First-principles data

| Crystal | Symmetry | Case | Method | Remark | Result |
|---|---|---|---|---|---|
| NiPt2Zn | P4/mmm, No. 123 | - | LDA | - | density of states within about 0.4 eV of the Fermi level 0.989 states/eV per atom |
| Ta6GaPt | Pm-3, No. 200 | - | PBEsol+SOC | - | density of states within about 0.4 eV of the Fermi level 1.029 states/eV per atom |
| Zr2CuAsP | P3m1, No. 156 | 2/2 superlattice | PBEsol | - | density of states within about 0.4 eV of the Fermi level 0.455 states/eV per atom; shear modulus (Hill average) 55.63 GPa; Young's modulus (Hill average) 147.7 GPa; highest zone-centre vibration of the computed cell 384.0 cm⁻¹; Poisson's ratio (Hill average) 0.327; longitudinal speed of sound in a polycrystal 5.580 km/s |
| CaYSeS | P4/mmm, No. 123 | 1/1 superlattice | PBEsol | - | density of states within about 0.4 eV of the Fermi level 0.296 states/eV per atom |
| PdTeSe | P-3m1, No. 164 | 4/4 superlattice | r²SCAN+D3(BJ) | - | density of states within about 0.4 eV of the Fermi level 0.416 states/eV per atom |
| Cu3Ru3Ir2 | P-3m1, No. 164 | 2/2 superlattice | PBEsol | - | density of states within about 0.4 eV of the Fermi level 0.828 states/eV per atom |
| LaCuAuGe2 | I-4m2, No. 119 | - | PBEsol | - | density of states within about 0.4 eV of the Fermi level 0.266 states/eV per atom |
| Mo2IrCo | P4/mmm | - | TASK | - | density of states within about 0.4 eV of the Fermi level 0.609 states/eV per atom |
| NiAs-type IrSn | P63/mmc | - | r2SCAN | - | density of states within about 0.4 eV of the Fermi level 0.398 states/eV per atom |
| Ir4CoPtNi2 | P-4m2 | 2 + 2 superlattice | HSE06 | - | density of states within about 0.4 eV of the Fermi level 0.755 states/eV per atom |
| ordered Hf0.5Zr0.5NiCuAl | P-3m1, No. 164 | 2/2 superlattice | r2SCAN | - | density of states within about 0.4 eV of the Fermi level 0.455 states/eV per atom |
| Ba2HgSn | P4/mmm, No. 123 | - | MS-PBEl | - | density of states within about 0.4 eV of the Fermi level 0.620 states/eV per atom |
| TaTeS3 | Ama2, No. 40 | - | r2SCAN | - | density of states within about 0.4 eV of the Fermi level 0.277 states/eV per atom |
| Ag2In | Cmcm, No. 63 | - | HSEsol | - | density of states within about 0.4 eV of the Fermi level 0.236 states/eV per atom |
| Y2FeAg | P4/mmm | - | LDA (VWN) | - | density of states within about 0.4 eV of the Fermi level 0.771 states/eV per atom; largest spin moment on one atom 0.000 μB |
| ordered LaAuAl0.5In0.5Ga2 | Pmm2, No. 25 | 2/2 superlattice | HISS | - | density of states within about 0.4 eV of the Fermi level 0.212 states/eV per atom |
| MgYAu2Zn2 | P-3m1, No. 164 | - | vdW-DF-cx | - | density of states within about 0.4 eV of the Fermi level 0.465 states/eV per atom |
| Zr3GaC | Cmcm | - | WC | - | density of states within about 0.4 eV of the Fermi level 0.692 states/eV per atom |
| HfTiSe3 | P21/m, No. 11 | - | TASK | - | density of states within about 0.4 eV of the Fermi level 0.517 states/eV per atom |
| ordered Cd0.5Hg0.5SnSe | Pccm, No. 49 | 1/1 superlattice | SCAN | doubtful | density of states within about 0.4 eV of the Fermi level 0.161 states/eV per atom |
| Fe4Al3Si | P4/mmm, No. 123 | - | MGGAC | - | density of states within about 0.4 eV of the Fermi level 0.557 states/eV per atom; spin polarisation near the Fermi level -14.90 %; largest spin moment on one atom 1.029 μB |
| CVMo | P3m1, No. 156 | 3/3 superlattice | PBEsol | - | density of states within about 0.4 eV of the Fermi level 0.548 states/eV per atom |
| Fe3CoPd2 | P2/m, No. 10 | - | vdW-DF2 | - | density of states within about 0.4 eV of the Fermi level 0.785 states/eV per atom; spin polarisation near the Fermi level -40.25 %; largest spin moment on one atom 2.741 μB |
| Nb2Co3Ge | P63/mmc, No. 194 | - | r2SCAN | - | density of states within about 0.4 eV of the Fermi level 1.098 states/eV per atom |